DFT results

Crystal	Space group	Theory	Number of 5d electrons per lanthanum atom in filled states	Mean energy of the filled lanthanum 5d states measured from the Fermi level [eV]	Number of 4f electrons per lanthanum atom in filled states	Mean energy of the filled lanthanum 4f states measured from the Fermi level [eV]	Number of 3d electrons per copper atom in filled states	Mean energy of the filled copper 3d states measured from the Fermi level [eV]
La2Cu2I	No. 187	r²SCAN+rVV10	2.3	-2.15	0.2	-1.91	9.6	-3.33